| compound | system | functional | remark | result |
|---|---|---|---|---|
| monoclinic (P21/c) ZrO2 with Ga on 6.25% of the cation sites and compensating vacancies on 1.56% of the O sites | clamped to the polar phase's (001) plane at +1% biaxial strain, in its own lowest orientation, one quasi-random Zr30Ga2O63 cell | r²SCAN+rVV10 | - | average Bader charge of Ga 2.00 e; average Bader charge of Zr 2.68 e; average Bader charge of O -1.34 e |
| wz-GaN with a cation-site Sc concentration of 33.3% | (0001) film, in-plane biaxial strain +2%, a single quasi-random Ga₃₂Sc₁₆N₄₈ configuration | r²SCAN+rVV10 | - | average Bader charge of Ga 1.64 e; average Bader charge of Sc 1.90 e; average Bader charge of N -1.73 e |
| wurtzite Ga0.75Sc0.25N with Y on 4.17% of the cation sites | stress-free, one quasi-random Ga34Sc12Y2N48 cell | r²SCAN+rVV10 | - | average Bader charge of Ga 1.64 e; average Bader charge of Sc 1.89 e; average Bader charge of Y 1.99 e; average Bader charge of N -1.72 e |
| cubic zinc-blende GaN with 25% of the cations substituted by Zn and 25% by Zr | σ = 0, single SQS configuration, Ga₂₄Zn₁₂Zr₁₂N₄₈ | r²SCAN+rVV10 | - | average Bader charge of Ga 1.62 e; average Bader charge of Zr 2.27 e; average Bader charge of Zn 1.08 e; average Bader charge of N -1.65 e |
| tetragonal (P42/nmc) ZrO₂ co-doped with 6.25 at.% Ga and 6.25 at.% Nb (cation basis) | σ = 0, single SQS configuration, Zr₂₈Ga₂Nb₂O₆₄ | r²SCAN+rVV10 | - | average Bader charge of Ga 2.00 e; average Bader charge of Zr 2.69 e; average Bader charge of Nb 2.87 e; average Bader charge of O -1.33 e |
| cubic zinc-blende GaN with 8.33% of the cations substituted by La | σ = 0, single SQS configuration, Ga₄₄La₄N₄₈ | r²SCAN+rVV10 | - | average Bader charge of Ga 1.63 e; average Bader charge of La 1.84 e; average Bader charge of N -1.65 e |
| La-substituted Ga₀.₇₅Sc₀.₂₅N in the layered hexagonal phase, kept flat, with La at 8.33% cation-site occupancy | σ = 0, single SQS configuration, Ga₃₂Sc₁₂La₄N₄₈ | r²SCAN+rVV10 | - | average Bader charge of Ga 1.64 e; average Bader charge of La 1.81 e; average Bader charge of Sc 1.90 e; average Bader charge of N -1.72 e |
| wz-GaN with a cation-site Sc concentration of 50% | (0001) film, in-plane biaxial strain +2%, a single quasi-random Ga₂₄Sc₂₄N₄₈ configuration | r²SCAN+rVV10 | - | average Bader charge of Ga 1.63 e; average Bader charge of Sc 1.90 e; average Bader charge of N -1.76 e |
| rocksalt-structured GaN with 12.5% of its cation sites taken by Zn and 12.5% by Si | σ = 0, single SQS configuration, Ga₃₆Zn₆Si₆N₄₈ | r²SCAN+rVV10 | - | average Bader charge of Ga 1.75 e; average Bader charge of Si 3.10 e; average Bader charge of Zn 1.22 e; average Bader charge of N -1.86 e |
| rock-salt GaN with 12.5% Ge substitution and 4.17% compensating cation vacancies (both per cation site) | σ = 0, single SQS configuration, Ga₄₀Ge₆N₄₈ | r²SCAN+rVV10 | - | average Bader charge of Ga 1.76 e; average Bader charge of Ge 2.13 e; average Bader charge of N -1.73 e |
| polar orthorhombic (Pca21) ZrO₂ with Ga on 12.5% of the cation sites and compensating vacancies on 3.12% of the O sites | σ = 0, single SQS configuration, Zr₂₈Ga₄O₆₂ | r²SCAN+rVV10 | the polar phase is strongly distorted | average Bader charge of Ga 2.00 e; average Bader charge of Zr 2.68 e; average Bader charge of O -1.34 e |
| rocksalt-structured GaN with 4.17% of its cation sites taken by Ca and 4.17% by Ti | σ = 0, single SQS configuration, Ga₄₄Ca₂Ti₂N₄₈ | r²SCAN+rVV10 | - | average Bader charge of Ga 1.74 e; average Bader charge of Ti 2.12 e; average Bader charge of Ca 1.42 e; average Bader charge of N -1.75 e |